Computed values

orthorhombic ytterbium palladium germanide Yb3Pd4Ge4 [Immm, no. 71]; r2SCAN; shear elastic modulus: 49 GPa
tetragonal Zr6CN2 [P42/mnm, no. 136]; r2SCAN; mean atomic volume: 16.5 Å³ per atom
Sr3RhN3 [P63/m]; r2SCAN (remark: the magnetic order is undecided); largest atomic magnetic moment: 0.19 μ_B; magnetization: 0.07 T; abs((N_↑ − N_↓)/(N_↑ + N_↓)) at E_F: 68 %
tetragonal intermetallic Fe4Pt5 [I4/mmm, no. 139]; r2SCAN; mean atomic volume: 14.2 Å³ per atom